First-principles data

Task: estimate the r2SCAN+rVV10 result for tetragonal Hf0.5Zr0.5O2:La,Ta (P42/nmc, 6.25% La and 6.25% Ta relative to all cations) (epitaxially strained to the (001) plane of the polar phase at +2% biaxial strain, in its own lowest-energy orientation, single Hf14Zr14La2Ta2O64 SQS) (remark: the tetragonal cell is distorted, and is tetragonal only on average).
Answer: mean atomic charge of La from Bader analysis 2.16 e, mean atomic charge of Hf from Bader analysis 2.72 e, mean atomic charge of Zr from Bader analysis 2.68 e, mean atomic charge of Ta from Bader analysis 3.01 e and mean atomic charge of O from Bader analysis -1.34 e

Task: estimate the r2SCAN+rVV10 result for antipolar orthorhombic (Pbca) Hf0.5Zr0.5O2 with La on 6.25% of cation sites, compensating vacancies on 1.56% and uncompensated vacancies on 1.56% of O sites (fully relaxed, single Hf15Zr15La2O62 SQS).
Answer: mean atomic charge of La from Bader analysis 2.04 e, mean atomic charge of Hf from Bader analysis 2.67 e, mean atomic charge of Zr from Bader analysis 2.67 e and mean atomic charge of O from Bader analysis -1.36 e